MACE-MPA-0 (machine-learned potential) run on Nb2PdS6, sheet, in-plane ε_xx = ε_yy = +1% finished: energy relative to the unstrained cell = 2.673 meV/atom, mean in-plane stress, positive in tension = 1.257 N/m
PBE run on TaSiC2 (P6_3mc), at 6 GPa finished: change in volume = -2.822 %